DFT results

Hf$_{3}$Ti$_{2}$CN$_{4}$ (R3m) by WC => DOS near E$_{F}$ (about ±0.2 eV) 0.341 states/eV per atom